DFT results

Within DFT-r2SCAN, trigonal lanthanum yttrium oxide LaYO₃ (space group P3̄m1) (at 5 gigapascals) is found to have a lowest optical phonon at the zone centre (negative if imaginary) of 81.98 cm⁻¹, a mean lattice thermal conductivity at 300 K of 5.189 W/(m K), a lattice thermal conductivity across the c axis at 300 K of 5.178 W/(m K), a lattice thermal conductivity along the c axis at 300 K of 5.211 W/(m K) and a mean lattice thermal conductivity at 300 K with a single isotope of each element of 5.191 W/(m K). Within DFT (LDA), tetragonal ordered Sn₀.₅Ge₀.₅S₂ (space group I4̄) ((100)-plane biaxial strain: +4.5%, cell clamped out of plane) (remark: without LO-TO splitting) is found to have a top optical phonon of 373 cm-1. Within DFT-PBEsol, tetragonal BaMoO₄ (-0.75% biaxial strain parallel to (001)) is found to have an energy relative to the unstrained cell of 0.621 meV/atom and a mean in-plane stress, positive in tension of -0.820 GPa. Within DFT-PBEsol, tetragonal copper niobium antimonide CuNb₂Sb₃ (space group P4̄m2) (remark: without LO-TO splitting) is found to have a top optical phonon of 228 cm-1. Within DFT-PBEsol, ScBiS3 (space group P21/m) is found to have a mean electron mass of 0.71 m_e. Within DFT-r2SCAN, rhombohedral Al4 As2 P1 Sb1 (space group R3m) (at 6 gigapascals) is found to have a change in volume of -6.895 %. tetragonal lanthanum palladium manganese germanide LaPdMnGe₂ (space group I4̄m2) (at 5 gigapascals) was studied in DFT-HSE06, where its lowest optical phonon at the zone centre (negative if imaginary) equals 89.73 cm⁻¹. chalcostibite CuSbS₂ (space group Pnma) (+1.2% uniaxial deformation along [100]) was studied in DFT-PBEsol, where its energy relative to the unstrained cell equals 0.867 meV/atom and its uniaxial stress, positive in tension equals 1.155 GPa.